Computed values

## wolframite-type gallium tantalate(010) slab, 16.7 Å slab
r2SCAN+rVV10 results
electron affinity: 4.10 eV

## CuPdBiSe3 (space group P212121), (001) surface, 13.3 Å film
DFT-r2SCAN results
calculated bandgap: 0.65 eV

## Mg2Y2Cu (space group Ibam), (100) surface, 6.4 Å film
DFT-HSE06 results
electron work function: 2.77 eV

## Ga6Al2AsSb7 (space group P3m1), V_Ga^{0} defect (site 5 of 6), 48 atoms/cell
r2SCAN+D3(BJ)-ATM results
remark: doubtful: the moment doesn't fit the electron count, so bands are partly filled on this k-mesh
net spin magnetisation per cell: 0.881 μB
maximum local spin moment: 0.219 μB